First-principles data

gaseous GeCl2Br2⁺, doublet, cation of: dibromodichlorogermane by ωB97X-D3(BJ) => Hirshfeld partial charge on germanium 0.46 e, charge on each chlorine atom by Hirshfeld partitioning 0.03 e, charge on each bromine atom by Hirshfeld partitioning 0.24 e, Hirshfeld ρs(Ge) 0.01, Hirshfeld ρs per Cl atom 0.00, Hirshfeld ρs per Br atom 0.50
gaseous GeCl3(SMe)⁻, doublet, anion of: trichloro(methanethiolato)germane by ωB97X-D3(BJ) => Hirshfeld partial charge on germanium 0.21 e, Hirshfeld q_min(Cl) -0.35 e, highest Hirshfeld charge on any Cl atom -0.27 e, Hirshfeld charge on the methanethiolato ligand -0.23 e, Hirshfeld ρs(Ge) 0.42, lowest Hirshfeld atomic spin density among the Cl atoms 0.07
gaseous GeH2Me⁺, singlet, cation of: dihydrido(methyl)germanium by ωB97X-D3(BJ) => Hirshfeld partial charge on germanium 0.79 e, Hirshfeld charge q per single-atom H ligand on the central Ge 0.03 e, net Hirshfeld charge on the Me ligand 0.15 e
gaseous GeMe2(SiH3)⁺, singlet, cation of: dimethyl(silyl)germanium by ωB97X-D3(BJ) => Hirshfeld partial charge on germanium 0.60 e, Hirshfeld group charge of each methyl ligand 0.08 e, net charge on the silyl ligand from Hirshfeld analysis 0.24 e
gaseous GeMe3Br, name: bromotrimethylgermane by ωB97X-D3(BJ) => Hirshfeld partial charge on germanium 0.40 e, Hirshfeld group charge of each methyl ligand -0.07 e, Hirshfeld partial charge on bromine -0.21 e
gaseous Ge(vinyl)2, name: divinylgermanium by ωB97X-D3(BJ) => Hirshfeld partial charge on germanium 0.25 e, Hirshfeld charge on each vinyl ligand -0.12 e
gaseous GeH2(OH2)⁻, doublet, in loosely held pieces, anion of: aquadihydridogermanium by ωB97X-D3(BJ) => Hirshfeld partial charge on germanium -0.54 e, Hirshfeld ρs(Ge) 0.93
gaseous GeH2(PMe3)⁻, doublet, in loosely held pieces, anion of: dihydrido(trimethylphosphine)germanium by ωB97X-D3(BJ) (remark: the ion is at best metastable) => Hirshfeld partial charge on germanium -0.53 e, Hirshfeld ρs(Ge) 0.88
gaseous GeCl2(OH)⁻, singlet, anion of: dichloro(hydroxo)germanium by ωB97X-D3(BJ) => Hirshfeld partial charge on germanium 0.08 e, charge on each chlorine atom by Hirshfeld partitioning -0.40 e, net Hirshfeld charge of the hydroxide ligand -0.29 e
gaseous GeCl2(OMe)⁺, singlet, cation of: dichloro(methoxo)germanium by ωB97X-D3(BJ) => Hirshfeld partial charge on germanium 0.76 e, Hirshfeld q_min(Cl) 0.08 e, highest Hirshfeld charge on any Cl atom 0.10 e, sum of Hirshfeld atomic charges over the OCH3 ligand 0.06 e
gaseous GeHF2⁺, singlet, cation of: difluorogermyl radical by ωB97X-D3(BJ) => Hirshfeld partial charge on germanium 1.07 e, Hirshfeld partial charge on hydrogen 0.12 e, charge on each fluorine atom by Hirshfeld partitioning -0.10 e
gaseous GeMe3(NHtBu)⁺, doublet, cation of: (tert-butylamino)trimethylgermane by ωB97X-D3(BJ) => Hirshfeld partial charge on germanium 0.50 e, Hirshfeld group charge of each methyl ligand 0.00 e, Hirshfeld charge on the tert-butylamido ligand 0.51 e, Hirshfeld ρs(Ge) 0.03, Hirshfeld spin population of each methyl group bound to the central atom 0.03, Hirshfeld spin population on the tert-butylamido ligand 0.93
gaseous GeBr⁻, triplet, anion of: bromogermylidyne radical by ωB97X-D3(BJ) => Hirshfeld partial charge on germanium -0.55 e, Hirshfeld partial charge on bromine -0.45 e, Hirshfeld ρs(Ge) 1.85, Hirshfeld ρs(Br) 0.15
gaseous Ge(SH)⁻, triplet, anion of: (sulfanyl)germanium by ωB97X-D3(BJ) => Hirshfeld partial charge on germanium -0.60 e, net Hirshfeld charge on the hydrosulfide ligand -0.40 e, Hirshfeld ρs(Ge) 1.82, Hirshfeld spin population on the sulfanyl ligand 0.18
gaseous GeF(OH)2⁻, singlet, anion of: fluorodihydroxogermanium by ωB97X-D3(BJ) => Hirshfeld partial charge on germanium 0.06 e, Hirshfeld partial charge on fluorine -0.38 e, lowest Hirshfeld charge on a single hydroxo ligand -0.35 e, highest Hirshfeld charge on an OH ligand -0.34 e
gaseous GeH2(NMe2)2, name: bis(dimethylamino)germane by ωB97X-D3(BJ) => Hirshfeld partial charge on germanium 0.41 e, Hirshfeld charge q per single-atom H ligand on the central Ge -0.07 e, q_Hirshfeld per NMe2 ligand -0.13 e
gaseous GeF4(OMe2)⁺, doublet, in loosely held pieces, cation of: (dimethyl ether)tetrafluorogermanium by ωB97X-D3(BJ) => Hirshfeld partial charge on germanium 0.80 e, Hirshfeld q_min(F) -0.20 e, highest Hirshfeld charge on any F atom -0.16 e, Hirshfeld ρs(Ge) 0.00, Hirshfeld ρs per F atom 0.00
gaseous GeCl(OH)2, name: chlorodihydroxogermanium by ωB97X-D3(BJ) => Hirshfeld partial charge on germanium 0.45 e, Hirshfeld partial charge on chlorine -0.18 e, q_Hirshfeld per OH ligand -0.14 e, Hirshfeld ρs(Ge) 0.60, Hirshfeld ρs(Cl) 0.15, integrated spin density per hydroxyl ligand (Hirshfeld partitioning) 0.12
gaseous GeH3Cl⁺, doublet, cation of: chlorogermane by ωB97X-D3(BJ) => Hirshfeld partial charge on germanium 0.58 e, Hirshfeld q_min(H) 0.04 e, highest Hirshfeld charge on any H atom 0.09 e, Hirshfeld partial charge on chlorine 0.24 e, Hirshfeld ρs(Ge) 0.15, lowest Hirshfeld atomic spin density among the H atoms 0.01
gaseous GeF, name: fluorogermylidyne radical by ωB97X-D3(BJ) => Hirshfeld partial charge on germanium 0.26 e, Hirshfeld partial charge on fluorine -0.26 e, Hirshfeld ρs(Ge) 0.94, Hirshfeld ρs(F) 0.06
gaseous GeH3(SMe)⁻, doublet, anion of: (methanethiolato)germane by ωB97X-D3(BJ) (remark: the ion is at best metastable) => Hirshfeld partial charge on germanium -0.09 e, min. Hirshfeld charge, single terminal H on central Ge -0.17 e, maximum partial charge (Hirshfeld) of any monatomic H ligand on the central Ge -0.13 e, Hirshfeld charge on the methanethiolato ligand -0.49 e, Hirshfeld ρs(Ge) 0.49, minimum Hirshfeld Nα − Nβ for one terminal H on the central Ge 0.02
gaseous GeMe(OH)⁻, doublet, anion of: hydroxo(methyl)germanium by ωB97X-D3(BJ) => Hirshfeld partial charge on germanium -0.36 e, net Hirshfeld charge on the Me ligand -0.30 e, net Hirshfeld charge of the hydroxide ligand -0.34 e, Hirshfeld ρs(Ge) 0.84, integrated Hirshfeld spin density on the methyl group 0.09, spin population (Hirshfeld) of the hydroxido ligand 0.07
gaseous GeMe3(O2CH)⁻, doublet, in loosely held pieces, anion of: (formato)trimethylgermane by ωB97X-D3(BJ) (remark: the ion is at best metastable) => Hirshfeld partial charge on germanium 0.23 e, Hirshfeld ρs(Ge) 0.71
gaseous Ge(OH)(acac)⁺, doublet, cation of: (acetylacetonato)(hydroxo)germanium by ωB97X-D3(BJ) => Hirshfeld partial charge on germanium 0.67 e, net Hirshfeld charge of the hydroxide ligand -0.05 e, net charge on the acac moiety from Hirshfeld population analysis 0.38 e, Hirshfeld ρs(Ge) 0.64, spin population (Hirshfeld) of the hydroxido ligand 0.18, Hirshfeld spin population on the acetylacetonato ligand 0.18